Calculated properties

DFT (LDA) predicts that CdTeSe$_{2}$ (C2/m) has an enthalpy of formation of -0.19 eV atom⁻¹.